Computed values

PBEsol predicts that HgIrF6 (space group R-3, rhombohedral) (remark: without LO-TO splitting) has a highest optical phonon frequency at Γ of 568 1/cm. r²SCAN+rVV10 predicts that BaCa3Au6Cu2 (space group R3m, rhombohedral) has an atomic volume of 20.7 Å³/atom. LDA gives Sr2Ge3Se8 (space group C2/m, monoclinic) (at 4 GPa) an electronic DOS in a window of about ±0.4 eV centered on the Fermi energy of 0.325 states/eV per atom. PBEsol gives CrPd (space group P4/mmm) a mass per unit volume of 9.809 g cm⁻³, a mean distance to the closest neighbouring atom of 2.657 Å, a lattice parameter a of 2.657 Å, a c-axis length of 3.799 Å and a ⟨d⟩ from the Pd site to its 12 NNs of 2.667 Å. PBEsol predicts that La2Ag2AlInGa4 (space group Pmm2, orthorhombic) has a minimum optical phonon frequency ω_min at the Γ point (imaginary modes negative) of 51.96 1/cm. LDA gives TiNbCo6 (space group Fm-3m, cubic) an atomic volume of 11.0 Å³/atom. r2SCAN predicts that PdNiPtSi2 (space group Pmc21, orthorhombic) (-1.2% biaxial strain in the (100) plane) has a maximum first-shell bond length around silicon of 2.951 Å and an ε⊥ (normal to the (100) plane) of 1.825 %. WC+SOC gives Ag2BrI (space group P4/mmm, tetragonal) (remark: doubtful: the gap is so narrow that the bands may be crossed or inverted) a computed direct gap Eg,dir of 2.002 eV. BEEF-vdW predicts that RuO4 (space group C2/c, monoclinic) (+2% biaxial strain in the (001) plane) has an electron effective mass m* of 2.96 m_0. PBEsol predicts that CdHgZn2Te4 (space group Pmm2, orthorhombic) (Pm order with 62% unlike pairs) has an energy measured from that of the Pm ordering with an unlike-pair fraction of 46% of 2.103 meV/atom. vdW-DF-C09 predicts that Zr4HfVN6 (space group C2/m) (remark: doubtful: it includes the strain energy of another functional's geometry) has a formation energy per atom of -1.76 eV/atom. r²SCAN+SOC predicts that ZrSn (space group Cmcm, orthorhombic) has a computed band gap Eg of 0.00 eV. PBEsol predicts that GdNi4Ga2Al (space group R-3m, rhombohedral) has a mass per unit volume of 8.223 g cm⁻³, a mean distance to the closest neighbouring atom of 2.436 Å, a lattice parameter a of 4.017 Å, a c-axis length of 24.20 Å and a ⟨d⟩ from the Gd site to its 14 NNs of 3.079 Å. SevenNet-l3i5 (machine-learned potential) predicts that MnZn12 (space group Im-3) has an atomic volume of 15.3 Å³/atom. SevenNet-0 (machine-learned potential) gives AgHF2 (space group P63/mmc) an atomic volume of 14.5 Å³/atom. LDA gives Ru2Al3 (space group I4/mmm, tetragonal) (+1.5% uniaxial strain along [100], other dimensions held) (remark: doubtful: the average over energy may be far from the value at the Fermi level itself, and can even change the other way) an electronic DOS in a window of about ±0.2 eV centered on the Fermi energy of 0.261 states/eV per atom. PBEsol+DMFT predicts that cubic BaFeO3 (+2.4% uniaxial strain along [001], other dimensions held) has a max. long-lived d moment (PM state) of 3.842 μ_B and a maximum instantaneous local moment of a d shell of 3.994 μ_B. HISS+SOC gives BaCaPb4 (space group Pnma, orthorhombic) (+4.5% biaxial strain in the (010) plane) an electronic DOS in a window of about ±0.4 eV centered on the Fermi energy of 0.430 states/eV per atom. HSE06 predicts that VSn2O6 (space group P42/mnm, tetragonal) (on the lattice of MoSn2O6) has a magnetization M of 0.11 Bohr magnetons per atom. PBEsol gives SnNb2O6 (space group C2/c) (+1.5% biaxial strain in the (001) plane) an energy difference ΔE with respect to the unstrained lattice of 3.502 meV/atom and a half-trace of the in-plane stress tensor (compression negative) of 3.082 GPa. PBEsol predicts that BaLaFeTaO6 (space group I-4, tetragonal) has an electronic DOS in a window of about ±0.2 eV centered on the Fermi energy of 0.416 states/eV per atom, a spin polarization ratio near the Fermi energy of -100 % and a max. atomic spin moment ms of 3.568 μ_B. vdW-DF2 predicts that Sr2ScNbO6 (space group P4/mcc, tetragonal) (remark: doubtful: it includes the strain energy of another functional's geometry) has a relative energy vs. I4/m ordering of 19.59 meV/atom. evGW@r²SCAN gives SnWO5 (space group C2, monoclinic) a computed band gap Eg of 4.61 eV. r2SCAN gives MgHg3Se3Te (space group P3m1, trigonal) (+3% biaxial strain in the (11-20) plane) an energy difference ΔE with respect to the unstrained lattice of 10.96 meV/atom and a half-trace of the in-plane stress tensor (compression negative) of 2.006 GPa.